Calculated properties

PBEsol gives Rh₂In₃Sn [No. 42] a bulk modulus of 111 GPa. PET-OMAD-S+D3(BJ) (machine-learned potential) predicts that TiRhAs [No. 216] has a bulk modulus of 167 GPa. PET-MAD-S 1.6 (machine-learned potential) predicts that CaZnSbH [No. 166] has a bulk modulus of 45 GPa. HSE06 gives RhAl₃ [No. 63] a bulk modulus of 140 GPa. PBEsol gives Lu₃As₂Bi [No. 164] a bulk modulus of 78 GPa. PBEsol predicts that Zr₅AlC₂ [No. 187] has a bulk modulus of 126 GPa. rVV10 gives HfSn₂S₂Se₄ [No. 156] a bulk modulus of 35 GPa. PBEsol gives Ti2TaMo3 [Cmmm] a bulk modulus of 203 GPa. SevenNet-l3i5 (machine-learned potential) predicts that Zr4Te3Se [I4mm] has a bulk modulus of 34 GPa. PET-MAD-S 1.6 (machine-learned potential) gives SrCaNI [No. 186] a bulk modulus of 49 GPa. PET-MAD-S 1.6 (machine-learned potential) gives KAlSbH [No. 160] a bulk modulus of 28 GPa. rVV10 gives Zr₃TeS₃Se₂ [No. 8] a bulk modulus of 31 GPa. PET-MAD-S 1.6 (machine-learned potential) predicts that KNaCdSn [F-43m] has a bulk modulus of 25 GPa. Stillinger-Weber (force field) gives Cd₃Hg₂STe₄ [No. 160] a bulk modulus of 46 GPa. PET-OMat-S+D3(BJ) (machine-learned potential) predicts that Ba4Li3AgSb4 [Imm2] has a bulk modulus of 34 GPa. PET-OMAD-S (machine-learned potential) predicts that NiCu₃ [No. 47] has a bulk modulus of 166 GPa. HSE06 predicts that Fe₂PdAl₃ [No. 164] has a bulk modulus of 188 GPa. PET-MAD-S 1.6 (machine-learned potential) predicts that PbCd₂SSe₂ [No. 164] has a bulk modulus of 63 GPa. PBEsol gives CdZn₇S₆Se₂ [No. 156] a bulk modulus of 72 GPa. PBEsol gives Li2SiO3 [Cc] a bulk modulus of 74 GPa. PET-MAD-S 1.6 (machine-learned potential) predicts that KCa₂InCl₆ [No. 146] has a bulk modulus of 24 GPa. PET-OMat-S (machine-learned potential) predicts that Al₂B₄AsP₃Sb₂ [No. 8] has a bulk modulus of 98 GPa. HSE06 gives ZrPdNiSi₂ [No. 119] a bulk modulus of 178 GPa. PBEsol gives La₂ZnIn₃ [No. 8] a bulk modulus of 60 GPa. rVV10 gives ZrP₂O₆F₂ [No. 164] a bulk modulus of 38 GPa. PBEsol predicts that Ba₃Be₃As₂PH₃ [No. 146] has a bulk modulus of 60 GPa. LDA gives Pb₂HgSnTe₄ [No. 99] a bulk modulus of 51 GPa. PBEsol predicts that Tl₂HSBr [No. 11] has a bulk modulus of 18 GPa. PBEsol gives Cs2LuAgBr6 [Fm-3m] a bulk modulus of 27 GPa. HISS+SOC predicts that MgIn₂ZnF₆ [No. 225] has a bulk modulus of 79 GPa. vdW-DF2 predicts that GaAl₃N₃P [No. 38] has a bulk modulus of 128 GPa. PET-OMAD-S (machine-learned potential) predicts that Y2CuIr [P4/mmm] has a bulk modulus of 103 GPa.